Simulation summary

Calculations on a (11-20) slab of ZnSiN2 (space group P3m1) (t_film = 7.6 Å) with GGA-PBEsol yield a mean distance to the nearest neighbour of 1.764 Å, a distance between the film's outermost nuclei of 6.668 Å and a shortest distance between two atoms of 1.637 Å.
Calculations on a (11-20) slab of AlBN2 (space group P3m1) (t_film = 5.7 Å) with GGA-PBE yield a mean distance to the nearest neighbour of 1.550 Å, a distance between the film's outermost nuclei of 4.675 Å and a shortest distance between two atoms of 1.450 Å.
Calculations on the (001) surface of K (space group Im-3m) (10.4 Å film) with GGA-PBEsol (remark: doubtful) yield a mean distance to the nearest neighbour of 4.520 Å and a shortest distance between two atoms of 4.499 Å.
With GGA-PBEsol, we obtain for a (11-20) slab of Zn2SSe (space group R3m) (t_film = 5.8 Å) a mean distance to the nearest neighbour of 2.302 Å, a distance between the film's outermost nuclei of 4.320 Å and a shortest distance between two atoms of 2.248 Å.
With GGA-PBEsol, we obtain for the (11-20) surface of BAlAsSb (space group R3m) (7.7 Å film) a mean distance to the nearest neighbour of 2.192 Å, a distance between the film's outermost nuclei of 6.597 Å and a shortest distance between two atoms of 2.019 Å.
With GGA-PBE, we obtain for a (110) slab of HfTiCN (space group P4/mmm) (t_film = 8.9 Å) a mean distance to the nearest neighbour of 2.142 Å, a distance between the film's outermost nuclei of 6.728 Å and a shortest distance between two atoms of 2.033 Å.
With LDA, we obtain for a (0001) slab of corundum-type In2O3 (space group R-3c) (t_film = 9.6 Å) a mean distance to the nearest neighbour of 2.056 Å, a distance between the film's outermost nuclei of 7.321 Å and a shortest distance between two atoms of 1.968 Å.
Calculations on a sheet of SnTiS4 (space group C2/m) (1L) with PBE+D3(BJ) yield a mean distance to the nearest neighbour of 2.473 Å, a height between the outermost atoms of 2.923 Å, a lattice constant a of 3.516 Å and a lattice constant b of 6.216 Å.
With GGA-PBE, we obtain for a (11-20) slab of In2SbBi (space group R3m) (t_film = 9.5 Å) a mean distance to the nearest neighbour of 2.891 Å, a distance between the film's outermost nuclei of 8.002 Å and a shortest distance between two atoms of 2.863 Å.
With GGA-PBEsol, we obtain for the (11-20) surface of HfTa2O6 (space group P-3m1) (7.2 Å film) a mean distance to the nearest neighbour of 1.981 Å, a distance between the film's outermost nuclei of 6.102 Å and a shortest distance between two atoms of 1.839 Å.
With GGA-PBEsol, we obtain for a (010) slab of Pb3S2Se (space group Immm) (t_film = 6.0 Å) a mean distance to the nearest neighbour of 2.709 Å, a distance between the film's outermost nuclei of 3.026 Å and a shortest distance between two atoms of 2.667 Å.
Calculations on a sheet of VYS6 (space group Pm) (1L) with rev-vdW-DF2 yield a mean distance to the nearest neighbour of 2.291 Å, a height between the outermost atoms of 6.325 Å, a lattice constant a of 3.397 Å and a lattice constant b of 5.101 Å.
Calculations on a (11-20) slab of AlInP2 (space group P3m1) (t_film = 14.0 Å) with GGA-PBEsol yield a mean distance to the nearest neighbour of 2.395 Å, a distance between the film's outermost nuclei of 12.69 Å and a shortest distance between two atoms of 2.316 Å.
With PBE+D3(BJ), we obtain for a sheet of 4Hc-TaSe2 (space group P63mc) (3 layers) a mean distance to the nearest neighbour of 2.596 Å, a height between the outermost atoms of 15.86 Å and a mean spacing of the layers of 6.245 Å.
Calculations on a (010) slab of AlYGe (space group Cmcm) (t_film = 15.5 Å) with GGA-PBEsol yield a mean distance to the nearest neighbour of 2.795 Å, a distance between the film's outermost nuclei of 13.80 Å and a shortest distance between two atoms of 2.717 Å.
Calculations on a sheet of Ga2In2S3Te (space group Cm) (1L) with PBE+D3(BJ) yield a mean distance to the nearest neighbour of 2.460 Å, a height between the outermost atoms of 5.691 Å, a lattice constant a of 3.863 Å and a lattice constant b of 13.25 Å.